Calculated properties

According to GGA-PBEsol, ordered Ge$_{0.5}$Si$_{0.5}$O$_{2}$ [No. 14] has a ΔE relative to the Pmn21 configuration of -7.831 meV/atom.
According to GGA-PBE, ordered Hf$_{0.5}$Zr$_{0.5}$Si [No. 11] (remark: doubtful: it includes the strain energy of another functional's geometry) has a ΔE relative to the Pmn21 configuration of 0.652 meV/atom.
At the HSE level, Sn2SSe [P21/c] (remark: doubtful: it includes the strain energy of another functional's geometry) shows a ΔE relative to the Pmn21 configuration of -0.901 meV/atom.
According to PET-OMat-S+D3(BJ) (machine-learned potential), ordered WS$_{0.5}$Se$_{1.5}$ [No. 156] has a ΔE relative to the Pmn21 configuration of 2.685 meV/atom.
At the GGA-PBE level, YTaO4 [Pmma] (remark: doubtful: it includes the strain energy of another functional's geometry) shows a ΔE relative to the Pmn21 configuration of 156.9 meV/atom.
According to r²SCAN, Zn$_{3}$MoN$_{4}$ [No. 6] has a ΔE relative to the Pmn21 configuration of 168.4 meV/atom.
According to MACE-MPA-0+D3(BJ) (machine-learned potential), ordered Mg$_{0.5}$Zn$_{0.5}$O [No. 1] (Cm atomic arrangement with 58% mixed pairs) has a ΔE relative to the Pmn21 configuration of -1.155 meV/atom.
According to WC, ordered GeS$_{0.5}$Se$_{0.5}$ [No. 26] (remark: doubtful: it includes the strain energy of another functional's geometry) has a ΔE relative to the Pmn21 configuration of 0.682 meV/atom.
According to GGA-PBEsol, ordered Mg$_{0.25}$Zn$_{0.75}$S [No. 6] (Pm atomic arrangement with 33% mixed pairs) has a ΔE relative to the Pmn21 configuration of 2.951 meV/atom.
According to PET-OMat-S (machine-learned potential), ordered Sn$_{0.5}$Ge$_{0.5}$S [No. 26] (remark: doubtful: it includes the strain energy of another functional's geometry) has a ΔE relative to the Pmn21 configuration of -4.767 meV/atom.
According to SCAN, W2S3Se [Cm] (remark: doubtful: it includes the strain energy of another functional's geometry) has a ΔE relative to the Pmn21 configuration of 4.942 meV/atom.
According to MACE-MPA-0 (machine-learned potential), FeNiB$_{2}$ [No. 14] has a ΔE relative to the Pmn21 configuration of -0.815 meV/atom.
According to rigid-ion Morse (force field), MgZn3O4 [Pmc21] (Pmc21 order with 33% unlike pairs) has a ΔE relative to the Pmn21 configuration of -0.079 meV/atom.
According to PET-MAD-S 1.6 (machine-learned potential), ordered Ga$_{0.5}$Al$_{0.5}$As [No. 8] (ordered Cm structure) has a ΔE relative to the Pmn21 configuration of -0.177 meV/atom.
According to MACE-MPA-0 (machine-learned potential), InGaAs2 [Pmm2] has a ΔE relative to the Pmn21 configuration of 3.414 meV/atom.